First-principles data

## gas-phase dissociative electron attachment e⁻ + HfF(NMe2)3 → Hf(NMe2)3⁻ + F
r2SCAN-D4//ωB97X-D3(BJ) results
remark: not checked against measurements
reaction threshold energy from thermochemistry at 0 K: 6.96 eV